Calculated properties

| crystal | space group | functional | total magnetic moment per atom [μ_B/atom] |
|---|---|---|---|
| Ca3Ni2Sn7 | Cmmm | DFT-r2SCAN | 0.00 |